[DFT (PBEsol)] ZnB2CSi (Pmn21), at 6 GPa: first-shell B bond distance (max.) = 2.055 Å, ΔV/V0 = -10.16 %